Simulation summary

[PW91] MnP-type NiSi, (001) surface plane, film 11.2 angstroms in thickness: near-Fermi-level density of states (DOS, window half-width ≈ 0.2 eV) = 0.391 states/eV per atom
[PBE] Zr3CN2 (space group P-3m1), (10-10) surface, 8.5 Å film: near-Fermi-level density of states (DOS, window half-width ≈ 0.2 eV) = 0.324 states/eV per atom
[WC] SiC (space group P6_3/mmc), (10-10) surface plane, film 9.9 angstroms in thickness: near-Fermi-level density of states (DOS, window half-width ≈ 0.2 eV) = 0.413 states/eV per atom
[PBEsol] NiCoRuGe6 (space group Imm2), (110) surface plane, film 13.1 angstroms in thickness: near-Fermi-level density of states (DOS, window half-width ≈ 0.2 eV) = 0.493 states/eV per atom